Computed values

[r²SCAN+rVV10] monoclinic SnTe₅ (space group P2/m, monoclinic), (1 0 2) slab (remark: perhaps lowered by a distortion): surface energy per unit area = 0.30 J/m^2
[r2SCAN] ZrRhGe (space group F-43m): bulk modulus B = 150 GPa
[r²SCANh] hexagonal BaZn₁₅S₁₆ (space group P6₃mc, hexagonal): E_form = -1.07 eV per atom
[HSE06] triclinic LiWO₃ (space group P-1, triclinic): computed smallest direct gap = 2.27 eV, computed Eg^SOC = 2.21 eV